Computed values

HSE06 predicts that CaNi3Al2 [P6/mmm] has a DOS within ~0.4 eV of E_F of 0.273 states/eV per atom.

PET-OMat-S (machine-learned potential) gives the (110) surface plane of Pb3ZnSTe3 [Amm2] (10.3 Å thick) a surface energy γ of 0.3 J m⁻².

r2SCAN gives Li18Th9As16Se2 [R3m] (two widely spaced dopants) a unit-cell parameter a of 12.86 Å, a c-axis length of 21.01 Å and a shortest Se–Se distance of 6.997 Å.

PBEsol predicts that Ti6Ni3AgAl2 [I4mm] has a DOS within ~0.4 eV of E_F of 1.128 states/eV per atom, a Voigt–Reuss–Hill shear modulus of 44.65 GPa, a VRH-averaged elastic modulus E of 120.3 GPa, a ΔE_mix vs. P4/mmm Ti3Ni2Al and P4/mmm Ti3Ag2Al of 34.82 meV/atom, a polycrystalline Poisson's ratio ν (Hill average) of 0.347 and a polycrystalline longitudinal sound velocity of 5.647 km/s.